Computed values

Si1 Ti4 [R-3m, no. 166], non-spin-polarized by DFT-r2SCAN → formation enthalpy -0.19 eV/atom
Co4 Ge1 Nb5 [P2/c, no. 13] by DFT-r2SCAN → formation enthalpy -0.19 eV/atom
Ga7 Ge2 [Fmm2, no. 42] by DFT-r2SCAN → formation enthalpy 0.04 eV/atom
ordered Mg₀.₁₂₅Zn₀.₈₇₅Co₂S₄ [P-43m, no. 215] by DFT-r2SCAN → formation enthalpy -0.66 eV/atom
CdMn4Se5 [Cmcm] by r²SCAN+rVV10 → formation enthalpy -0.86 eV/atom
anatase titanium dioxide [I4₁/amd, no. 141], non-spin-polarized by r²SCAN+U+rVV10 → formation enthalpy -3.30 eV/atom; vs experiment: TiO2 (anatase, I41/amd): formation enthalpy -939.7 kJ/mol (298 K)
AuGaSiO5 [Cm] by DFT-r2SCAN → formation enthalpy -1.73 eV/atom
NbGe₂ (niobium digermanide) [Cmcm, no. 63] by DFT-r2SCAN → formation enthalpy -0.18 eV/atom; vs experiment: NbGe2 (hexagonal, P6222): formation enthalpy -87.1 kJ/mol (298 K, derived from disproportionation temperature and thermodynamic data)
B2 Co1 Cu1 O5 [P2₁/c, no. 14] by r²SCAN+U → formation enthalpy -1.92 eV/atom
Ba1 K2 Te2 [Cmc2₁, no. 36] by r²SCAN+rVV10 → formation enthalpy -1.53 eV/atom
pyrochlore Mn₂In₂O₇ by r²SCAN+U → formation enthalpy -1.91 eV/atom
GaAlN2 [Pmc21] by r²SCANh → formation enthalpy -1.16 eV/atom
C1 O4 Si1 [C2, no. 5] by r²SCAN+rVV10 → formation enthalpy -2.19 eV/atom
K1 S1 Sb1 Se1 [P2₁/m, no. 11] by vdW-DF3-opt2 → formation enthalpy -0.72 eV/atom
Sb2 Sn2 Te5 [P-3m1, no. 164] by r²SCAN+rVV10 → formation enthalpy -0.19 eV/atom
Co2 Ni1 Pt1 [Ama2, no. 40] by DFT-r2SCAN → formation enthalpy -0.10 eV/atom
Nb1 S4 [P-1, no. 2] by r²SCAN+rVV10 → formation enthalpy -0.73 eV/atom
MnFe [P4/mmm] by DFT-r2SCAN → formation enthalpy 0.06 eV/atom
Nd1 O5 Ru2 [P2/c, no. 13] by DFT-r2SCAN → formation enthalpy -1.55 eV/atom
Se5 Si1 V2 [P-1, no. 2] by r²SCAN+rVV10 → formation enthalpy -0.78 eV/atom
Al8 Fe4 Nb1 [I4/mmm, no. 139] by DFT-r2SCAN → formation enthalpy -0.30 eV/atom
Ga2 O7 Si2 [P-1, no. 2] by DFT-r2SCAN → formation enthalpy -2.56 eV/atom
B20 TcSi by revTPSS → formation enthalpy -0.63 eV/atom
Mg3 Mn1 O4 [Pm-3m, no. 221] by r²SCAN+U → formation enthalpy -2.75 eV/atom
MnFeGa2 [Pmmm] by DFT-r2SCAN → formation enthalpy -0.17 eV/atom
Sr3LaWN5 [P21/c] by DFT-r2SCAN → formation enthalpy -1.22 eV/atom
Ca1 Co1 Ru1 Si2 Sm1 [P4/nmm, no. 129] by DFT-r2SCAN → formation enthalpy -0.66 eV/atom
F4 Fe1 Li2 [I4/m, no. 87] by r²SCAN+U → formation enthalpy -2.77 eV/atom
Cu1 F6 Sc1 Sr1 [P-1, no. 2] by DFT-r2SCAN → formation enthalpy -3.54 eV/atom
BeB2O4 [R-3] by DFT-PBEsol → formation enthalpy -2.60 eV/atom
Ag5 Nb3 [P-1, no. 2] by DFT-r2SCAN → formation enthalpy 0.02 eV/atom
WIr3Si4 [C2/m] by DFT-r2SCAN → formation enthalpy -0.58 eV/atom